DFT results

According to DFT (r2SCAN), CaIn2 (space group P63/mmc) has a volume per atom of 27.0 Å3/atom.